First-principles data

Formula	Space group	Case	Functional	Remark	Static k value	lab value
SrBaO4	C2/m	-	PBEsol	-	15.8	-
BaCaTe2	P4/mmm	-	r2SCAN	-	18.1	-
cubic LiTiPdGa	F-43m, No. 216	-	PBEsol	-	30.5	-
tetragonal Cu2CdTiS4	I-42m, No. 121	-1.5% uniaxial strain along [100]	r2SCAN	doubtful	13.1	-
trigonal Sr2CaO3	P-3m1, No. 164	-	PBEsol	-	18.2	-
tetragonal Zn2STe	I-42d, No. 122	-	r2SCAN	-	10.0	-
orthorhombic InGaAl3P5	Imm2, No. 44	+0.5% biaxial strain in the (001) plane	r2SCAN	-	10.5	-
ScAgS2	P-421m	-	PBEsol	doubtful	27.6	-
cubic perovskite CsMgCl3	-	at 2 GPa	r2SCAN	-	7.1	-
orthorhombic Li4CuNBr2	Immm, No. 71	-	PBEsol	doubtful	9.1	-
triclinic Cd2MgZn3S2Se4	P1, No. 1	-	PBEsol	doubtful	9.7	-
BaLaNO	R3m	-	PBEsol	doubtful	80.7	-
Cd4SrO5	I4/m	-	PBEsol	doubtful	23.2	-
monoclinic K3Sc3Te5Se	Cm, No. 8	-	PBEsol	-	16.3	-
trigonal K4SeSO6	P3m1, No. 156	-3% biaxial strain in the (0001) plane, other dimensions held	PBEsol	-	8.0	-
Cs2CdTe2	Ibam	on the lattice of Fr2CdTe2	PBEsol	-	9.3	-
monoclinic AlSbO4	P2/c, No. 13	-	r2SCAN	-	10.7	AlSbO4 (P42/mnm): static permittivity = 6.3 (ceramic, at 4 GHz)
monoclinic Rb2Ag2ThO4	C2/m, No. 12	on the lattice of Rb2Na2ThO4	r2SCAN+D4	-	11.5	-
rhombohedral RbInO2	R-3m, No. 166	-	r2SCAN	-	10.5	-
Sr4PbS5	I4/mmm	-	PBEsol	-	33.4	-
Na3In2GaO6	P-31m	+2% uniaxial strain along [0001]	r2SCAN	-	12.1	-
Al2Te3	Cc	-	PBEsol	-	11.4	-
AgPbSeF	P4/nmm	-	PBEsol	-	67.2	-
tetragonal NaInSiO4	I-4, No. 82	-	PBEsol	-	6.0	-